With HSE, we obtain for Sb at the Si position (SbSi) (9-fold site) in La5Si3O (Fmmm, No. 69) (1 in every 12 substituted) a substitution energy of -0.9 eV.
Calculations on Nb at the Ta position (Nb_Ta) (site 3 of 4) in Ta4V2C3 (P3m1, No. 156) (1 in every 16 substituted) with r²SCAN+rVV10 (remark: doubtful: it includes the strain energy of another functional's geometry) yield a substitution energy of 0.2 eV.
With PET-MAD-S 1.6 (machine-learned potential), we obtain for W at the Hf position (WHf) (14-fold site) in Hf2NiCu3Al2 (P3m1, No. 156) (1 in every 8 substituted) a substitution energy of 2.4 eV.
Calculations on Sn at the Bi position (SnBi) (9-fold site) in Sr2Bi3 (C2/m, No. 12) (1 in every 15 substituted) with BLYP (remark: doubtful: it includes the strain energy of another functional's geometry) yield a substitution energy of 0.4 eV.
With HSE, we obtain for As at the Te position (AsTe) in Cd2HgSeTe2 (C2, No. 5) (1 in every 8 substituted) (remark: doubtful: it includes the strain energy of another functional's geometry) a substitution energy of 1.5 eV.
Calculations on Lu at the Ca position (LuCa) in davemaoite (CaSiO3) (Pm-3m, No. 221) (1 in every 8 substituted) with vdW-DF-cx (remark: doubtful: it includes the strain energy of another functional's geometry) yield a substitution energy of 2.5 eV.
Calculations on Ga at the In position (GaIn) in Ti2InN (R-3m, No. 166) (1 in every 7 substituted) with GGA-PBEsol yield a substitution energy of -0.3 eV.
Calculations on C at the N position (CN) in Ba3FeN3 (P63/m, No. 176) (1 in every 12 substituted) with MACE-MPA-0 (machine-learned potential) yield a substitution energy of 2.1 eV.
Calculations on Cr at the Ta position (CrTa) (site 1 of 2) in 6R-TaS2 (1 in every 8 substituted) with TM (remark: doubtful: it includes the strain energy of another functional's geometry) yield a substitution energy of 1.0 eV.
With rev-vdW-DF2, we obtain for Hf at the Mo position (HfMo) in MoP (P3m1, No. 156) (1 in every 18 substituted) (remark: doubtful: it includes the strain energy of another functional's geometry) a substitution energy of -0.8 eV.
With SevenNet-0 (machine-learned potential), we obtain for Na at the Zr position (NaZr) (14-fold site) in Zr5Ga4 (P63/mcm, No. 193) (1 in every 20 substituted) a substitution energy of 1.5 eV.
With SevenNet-0 (machine-learned potential), we obtain for Ge at the Al position (GeAl) (11-fold site) in delta-Pd2Al3 (P-3m1, No. 164) (1 in every 27 substituted) a substitution energy of 0.8 eV.